Calculated properties

r2SCAN+rVV10 run on lone In adatom at a step of Al(100) whose edge runs along a close-packed row finished: shortest distance to an Al atom at the bottom of the step = 2.94 Å, magnitude of the Hirshfeld spin moment at the step's foot = 0.00 Bohr magnetons